Simulation summary

formula; space group; functional; net magnetic moment [μB/atom]
HfPtCu; P-62m; r²SCAN; 0.00
AlTa3O8; Cmmm; r²SCAN; 0.00
Be3Ti7N9; P3m1; r²SCAN; 0.00
UNiBe; Pnma; r²SCAN; 0.00